Simulation summary

compound  space group  system  theory  remark  result
Y₂Al₃Si₄  Cmce, no. 64  -  r²SCAN  -  cell volume per atom 18.2 Å³ per atom
(110)-oriented Ta₅W₃ surface  P4/mmm, no. 123  -  r²SCAN  on (110), next to Ta and W  dissociation barrier of adsorbed N₂ (r2SCAN) 0.93 eV; energy of dissociatively adsorbed N₂ with adjacent fragments, using the r²SCAN functional -4.34 eV
ZrIrAl  P-62m, no. 189  -  r²SCAN  -  cell volume per atom 17.3 Å³ per atom
Li2Ni3MnO6  C2  -  r2SCAN+U  -  computed E_g 1.60 eV
CuAl3P2Se2  P-4m2  -  HSE  -  computed E_g 1.92 eV
Ni5O8  C2/m  -  r2SCAN+U  -  crystal density 5.69 g/cc
Y₅HfN₄  C2/m, no. 12  -  r²SCAN  -  ΔH_f -1.49 eV per atom
LuGa31O48  R3  -  B3LYP  -  cell volume per atom 10.0 Å³ per atom
NbGeSb  P4/nmm, no. 129  -  LDA  -  shear modulus G 97 GPa; Young's modulus 238 GPa
La₄Pt₂Bi  I-42d, no. 122  -  r²SCAN  -  shear modulus G 15 GPa; Young's modulus 39 GPa
SmNiGa₄  Cmcm, no. 63  -  r²SCAN  4f moments left out  net magnetic moment μ 0.00 μB per atom
(116)-oriented ZnIn₂PbP₄ surface  I-42m, no. 121  -  r²SCAN  may be polar  surface energy σ 0.77 J m⁻²
HoTe₃  Cmcm, no. 63  -  r2SCAN+D4  -  shear modulus G 23 GPa; Young's modulus 59 GPa
(010)-oriented La₃Ru₈B₆ surface  Fmmm, no. 69  -  r²SCAN  -  surface energy σ 1.72 J m⁻²
CaF2-type CoSi₂  -  copper interstitial (Cuᵢ)  r²SCAN  with one Co atom pushed out of its site  volume change on inserting one Cu atom 7.4 Å3
Ca7Ru16VO48  P-31m  (10-11) surface  r²SCAN  -  surface energy σ 0.87 J m⁻²